Computed values

Formula	Case	Method	Remark	Result
V_Si near the interface of Si0.5Ge0.5 grown pseudomorphically on Si(001)	2.0 Å into Si from interface 1, 4-fold Si-coordinated site	HSE06 hybrid DFT	one site in one model	spin-only total magnetic moment of the supercell, charge state +1 1 Bohr magnetons; closest Si–Si distance across the vacancy at charge +1 3.18 Å; largest local magnetic moment by Hirshfeld analysis, on Si, charge state +1 0.44 Bohr magnetons
one C atom on free-standing monolayer h-BN with a single N vacancy	the relaxed defect's two sides differ, and one is called the upper, where it lands from above	RPBE-D3(0) on r2SCAN+rVV10 geometries	-	total spin moment Ms 1 Bohr magnetons
free-standing 2H-MoS2 monolayer containing F_S next to V_S in the opposite S sublayer	-	HSE06 hybrid DFT	such sites, shapes and spins missed their lab check	total spin magnetization for charge state -1 2 Bohr magnetons; separation between the F atom and its closest neighbour, Mo, for q = -1 2.16 Å; QB(F) at q = -1 -0.73 e
an N vacancy near the interface of SiO2 on Si3N4	3.1 Å into the amorphous Si3N4 from interface 1, at a site bonded to 3 Si	HSE06 hybrid DFT	one site in one model	spin-only total magnetic moment of the supercell, charge state -2 1 Bohr magnetons; closest Si–Si distance across the vacancy at charge -2 2.99 Å; largest local magnetic moment by Hirshfeld analysis, on Si, charge state -2 0.40 Bohr magnetons
near-interfacial V_O in an amorphous Al2O3/InGaZnO4 bilayer, both layers amorphous	d = 0.6 Å from interface 1 into a-Al2O3, local coordination 3 × Al	HSE06 hybrid DFT	one site in one model	spin-only total magnetic moment of the supercell, charge state 0 0.00 Bohr magnetons; closest Al–Al distance across the vacancy at charge 0 3.03 Å
trivalent silicon defect bonded to three carbon atoms near the interface of SiO2 on the polar faces of 4H-SiC	distance from interface 1 0.8 Å, within 4H-SiC, (0001) Si-face in contact with SiO2	HSE06 hybrid DFT	one site in one model	spin-only total magnetic moment of the supercell, charge state 0 1 Bohr magnetons; shortest bond length of the Si atom, to C, charge state 0 1.887 Å; IAO charge on the silicon atom (q = 0) 0.75 e; largest local magnetic moment by Hirshfeld analysis, on Si, charge state 0 0.56 Bohr magnetons
Mg on In's site with added H near the interface of amorphous HfO2 on amorphous In2O3	3.0 Å into the amorphous In2O3 from interface 1	HSE06 hybrid DFT	one site in one model	spin-only total magnetic moment of the supercell, charge state +1 1 Bohr magnetons; largest local magnetic moment by Hirshfeld analysis, on O, charge state +1 0.82 Bohr magnetons
substitutional defect Cu_Zr in an unsupported 1T-ZrS2 sheet one monolayer thick	-	HSE06 hybrid DFT	such sites, shapes and spins missed their lab check	total spin magnetization for charge state 0 1 Bohr magnetons; separation between the Cu atom and its closest neighbour, S, for q = 0 2.22 Å; QB(Cu) at q = 0 0.68 e; total spin magnetization for charge state -1 0.0 Bohr magnetons; separation between the Cu atom and its closest neighbour, S, for q = -1 2.28 Å; QB(Cu) at q = -1 0.46 e
an O vacancy with added 2 H near the interface of amorphous SiO2 on amorphous InGaZnO4 (model 2)	0.4 Å into the amorphous SiO2 from interface 1	HSE06 hybrid DFT	one site in one model	spin-only total magnetic moment of the supercell, charge state +2 0.00 Bohr magnetons
added Li atom in a-Si:H (H content 10 at.%)	charge state +1, averaged over cells	r2SCAN meta-GGA	a learned potential made the glass	N↑ − N↓ in the initial state of migration 0 Bohr magnetons; d_min(Li–X), X = any atom, migration initial state 1.96 Å; deformation energy of the glass, initial site of the hop -0.28 eV
oxygen vacancy near the Al2O3/GaN(0001) interface	interface 2 between GaN (N face, (000-1)) and amorphous Al2O3, 1.1 Å into the Al2O3, 3 Al nearest neighbours	HSE06 hybrid DFT	one site in one model; the defect moves or rebonds away from this site	spin-only total magnetic moment of the supercell, charge state -1 1 Bohr magnetons; closest Al–Al distance across the vacancy at charge -1 2.99 Å; largest local magnetic moment by Hirshfeld analysis, on Ga, charge state -1 0.20 Bohr magnetons
near-interfacial V_O in an amorphous HfO2/InGaZnO4 bilayer, both layers amorphous	at a depth of 5.1 Å in amorphous InGaZnO4 from interface 1, with 2 Ga, 1 In and 1 Zn nearest neighbors	HSE06 hybrid DFT	one site in one model; the defect moves or rebonds away from this site	spin-only total magnetic moment of the supercell, charge state +2 0.00 Bohr magnetons; closest Ga–Ga distance across the vacancy at charge +2 3.00 Å
an adatom of Ru on free-standing monolayer 2H-MoSe2	-	HSE06 hybrid DFT	the same atoms are lower as another defect; such sites, shapes and spins missed their lab check	total spin magnetization for charge state +1 3 Bohr magnetons; separation between the Ru atom and its closest neighbour, Se, for q = +1 2.48 Å; height of the Ru atom above the outermost atomic plane (q = +1) 1.51 Å; QB(Ru) at q = +1 0.47 e; total spin magnetization for charge state 0 2 Bohr magnetons; separation between the Ru atom and its closest neighbour, Se, for q = 0 2.37 Å
H_i near the interface of Al0.25Ga0.75N grown pseudomorphically on GaN(0001)	0.1 Å into the Al0.25Ga0.75N from interface 2, the N face, (000-1), of GaN against Al0.25Ga0.75N, bonded to 1 Ga + 1 N at charge +1, bonded to 1 Al + 2 Ga at charge -1	HSE06 hybrid DFT	one site in one model	spin-only total magnetic moment of the supercell, charge state -1 0.00 Bohr magnetons; shortest bond length of the H atom, to Al, charge state -1 1.764 Å; IAO charge on the hydrogen atom (q = -1) -0.27 e
O dangling bond (backed by two Hf) with Cl in place of the O near the interface of amorphous HfO2 on monolayer WSe2	distance from interface 1 into the amorphous HfO2: 1.5 Å	HSE06+D3(BJ)	one site in one model	spin-only total magnetic moment of the supercell, charge state 0 0.00 Bohr magnetons; shortest bond length of the Cl atom, to Hf, charge state 0 2.55 Å; IAO charge on the chlorine atom (q = 0) -0.32 e
Zn on W's site in free-standing monolayer 2H-WS2	-	HSE06 hybrid DFT	the spin is unsure; such sites, shapes and spins missed their lab check	total spin magnetization for charge state -1 3 Bohr magnetons
carbon occupying one chlorine site in a single layer of β-ZrNCl in vacuum	-	HSE06 hybrid DFT	such sites, shapes and spins missed their lab check	total spin magnetization for charge state +2 1 Bohr magnetons; separation between the C atom and its closest neighbour, N, for q = +2 1.24 Å; QB(C) at q = +2 0.38 e; total spin magnetization for charge state +1 0.0 Bohr magnetons; separation between the C atom and its closest neighbour, N, for q = +1 1.31 Å; QB(C) at q = +1 -0.02 e
O vacancy with added H near the interface of La-doped HfO2/SiO2 on Si(001)	0.2 Å into the amorphous HfO2 from interface 2, the first interface of SiO2 with HfO2	HSE06 hybrid DFT	one site in one model; the passivant doesn't stay bonded at the defect; its depth differs with its charge	spin-only total magnetic moment of the supercell, charge state +3 0.00 Bohr magnetons; shortest bond length of the H atom, to O, charge state +3 1.005 Å; IAO charge on the hydrogen atom (q = +3) 0.36 e
Cu adatom defect in free-standing monolayer h-BN	-	HSE06 hybrid DFT	such sites, shapes and spins missed their lab check	total spin magnetization for charge state -1 0.0 Bohr magnetons; separation between the Cu atom and its closest neighbour, B, for q = -1 2.22 Å; QB(Cu) at q = -1 -0.50 e
near-interfacial V_O in an amorphous ZrO2/Al2O3 bilayer, both layers amorphous	d = 4.2 Å from interface 2 into a-Al2O3, local coordination 3 × Al	HSE06 hybrid DFT	one site in one model	spin-only total magnetic moment of the supercell, charge state +1 1 Bohr magnetons; closest Al–Al distance across the vacancy at charge +1 2.91 Å; largest local magnetic moment by Hirshfeld analysis, on Al, charge state +1 0.28 Bohr magnetons
vacant O site near the amorphous HfO2/monolayer WS2 interface	d = 3.2 Å from interface 1 into a-HfO2, local coordination 3 × Hf	HSE06+D3(BJ)	one site in one model	spin-only total magnetic moment of the supercell, charge state 0 0.00 Bohr magnetons; closest Hf–Hf distance across the vacancy at charge 0 3.15 Å
an O vacancy near the interface of GeO2 on Ge(001)	4.9 Å into the amorphous GeO2 from interface 2, at a site bonded to 2 Ge	HSE06 hybrid DFT	one site in one model	spin-only total magnetic moment of the supercell, charge state -2 0.00 Bohr magnetons; closest Ge–Ge distance across the vacancy at charge -2 4.39 Å
an O vacancy with 2 N in place of 2 O beside it near the interface of amorphous HfO2 on amorphous In3GaZn2O8	0.5 Å into the amorphous In3GaZn2O8 from interface 1	HSE06 hybrid DFT	one site in one model	spin-only total magnetic moment of the supercell, charge state -2 0.00 Bohr magnetons
an O vacancy near the interface of Al2O3 on Al0.25Ga0.75N(0001)	1.7 Å into the amorphous Al2O3 from interface 2, the N face, (000-1), of Al0.25Ga0.75N against Al2O3, at a site bonded to 3 Al	HSE06 hybrid DFT	one site in one model	spin-only total magnetic moment of the supercell, charge state +1 1 Bohr magnetons; closest Al–Al distance across the vacancy at charge +1 3.38 Å; largest local magnetic moment by Hirshfeld analysis, on Al, charge state +1 0.29 Bohr magnetons